Q: What does WC give for the (100) surface of InAl4PSb4 [I-4] (14.4 Å film)?
A: The EA is 4.29 eV.

Q: What does MGGAC give for L12 TiAl3 [Pm-3m]?
A: The density of states within about 0.4 eV of the Fermi energy is 0.496 states/eV per atom.

Task: estimate the r2SCAN+D3(BJ)-ATM result for the Ge$_{Al}$ defect (next to 6 Pt and 6 W) in AlPtW [I-4m2] (sublattice concentration 1/8) (remark: doubtful: it includes the strain energy of another functional's geometry).
Answer: energy of substitution 1.04 eV

Q: What does rigid-ion Morse (force field) give for O$_{8}$Si$_{3}$Sn [P3m1]?
A: The volume per atom is 19.6 Å³ per atom.

Task: estimate the optPBE-vdW result for Ba$_{3}$Cu$_{2}$O$_{6}$ [I4/mmm].
Answer: density of states within about 0.4 eV of the Fermi energy 0.711 states/eV per atom

Task: estimate the HSE06 hybrid DFT result for the Hf$_{Ta}$ defect in GeMn$_{3}$Ta$_{2}$ [R-3m] (sublattice concentration 1/8).
Answer: density of states within about 0.4 eV of the Fermi energy 0.623 states/eV per atom, DOS spin polarization near E$_{F}$ 14.98 %, net spin magnetisation per cell 42.34 μ_B and maximum site-projected spin moment 3.976 μ_B

Task: estimate the r2SCAN meta-GGA result for O$_{2}$Ru [C2/m].
Answer: a-axis length 13.93 angstrom, cell parameter along the b axis 3.094 angstrom and c-axis lattice parameter 4.647 angstrom

Task: estimate the GGA-PBEsol result for the C$_{N}$ defect (site 4 of 4) in AlGa$_{3}$N$_{4}$ [R3m] (sublattice concentration 1/16) (remark: doubtful).
Answer: net spin magnetisation per cell 0.465 μ_B and maximum site-projected spin moment 0.189 μ_B